First-principles data

With PBEsol+DMFT, we obtain for NbRh in P4/mmm a maximum PM-phase persistent d-shell moment of 0.097 μB, a max. instantaneous d moment of 1.729 μB and a quasi-particle mass in units of the bare band mass of 1.123.
Calculations on Mo3P in Pm-3n with PBEsol+DMFT yield a maximum PM-phase persistent d-shell moment of 0.023 μB, a max. instantaneous d moment of 1.743 μB and a quasi-particle mass in units of the bare band mass of 1.090.
With PBEsol+DMFT, we obtain for Mo2Si in I4/mcm (sheared by +5.4% between the [100] and [001] axes) a maximum PM-phase persistent d-shell moment of 0.116 μB, a max. instantaneous d moment of 1.766 μB and a quasi-particle mass in units of the bare band mass of 1.120.
Calculations on Mn2GaC in C2/m with PBEsol+DMFT yield a maximum PM-phase persistent d-shell moment of 1.645 μB, a max. instantaneous d moment of 2.455 μB and a quasi-particle mass in units of the bare band mass of 4.010.
Calculations on TiAlH6 in R-3 (lattice fixed to that of CrAlH6) with PBEsol+DMFT yield a maximum PM-phase persistent d-shell moment of 0.777 μB, a max. instantaneous d moment of 1.528 μB and a quasi-particle mass in units of the bare band mass of 2.259.
With PBEsol+DMFT, we obtain for Zr3IrRh2Zn3 in P-62m a maximum PM-phase persistent d-shell moment of 0.037 μB, a max. instantaneous d moment of 1.182 μB and a quasi-particle mass in units of the bare band mass of 1.012.
With PBEsol+DMFT, we obtain for Nb2Se in P4/nmm a maximum PM-phase persistent d-shell moment of 0.121 μB, a max. instantaneous d moment of 1.730 μB and a quasi-particle mass in units of the bare band mass of 1.108.
Calculations on RuGa2 in Fddd with PBEsol+DMFT yield a maximum PM-phase persistent d-shell moment of 0.031 μB and a max. instantaneous d moment of 1.461 μB.
Calculations on TaWMoP3 in Cm with PBEsol+DMFT yield a maximum PM-phase persistent d-shell moment of 0.088 μB, a max. instantaneous d moment of 1.731 μB and a quasi-particle mass in units of the bare band mass of 1.043.
With PBEsol+DMFT, we obtain for Pd2Au2Sn in I4/mmm a maximum PM-phase persistent d-shell moment of 0.020 μB, a max. instantaneous d moment of 0.663 μB and a quasi-particle mass in units of the bare band mass of 1.013.
Calculations on NiAu2In in P4/mmm with PBEsol+DMFT yield a maximum PM-phase persistent d-shell moment of 0.347 μB, a max. instantaneous d moment of 1.001 μB and a quasi-particle mass in units of the bare band mass of 1.962.
With PBEsol+DMFT, we obtain for MnIrGa in I4mm (remark: not the ground state) a maximum PM-phase persistent d-shell moment of 1.679 μB, a max. instantaneous d moment of 2.519 μB and a quasi-particle mass in units of the bare band mass of 3.257.
Calculations on CuCdZnO3 in P-3m1 with PBEsol+DMFT yield a maximum PM-phase persistent d-shell moment of 0.932 μB and a max. instantaneous d moment of 0.968 μB.
With PBEsol+DMFT, we obtain for tetragonal SrCuO2 (under biaxial strain of +1.6% in the (001) plane, other dimensions fixed) a maximum PM-phase persistent d-shell moment of 0.149 μB, a max. instantaneous d moment of 0.733 μB and a quasi-particle mass in units of the bare band mass of 1.496.
Calculations on RuPt in P4/mmm with PBEsol+DMFT yield a maximum PM-phase persistent d-shell moment of 0.245 μB, a max. instantaneous d moment of 1.620 μB and a quasi-particle mass in units of the bare band mass of 1.196.
Calculations on Mn2OsC6As6 in P-31m with PBEsol+DMFT yield a maximum PM-phase persistent d-shell moment of 4.673 μB and a max. instantaneous d moment of 4.712 μB.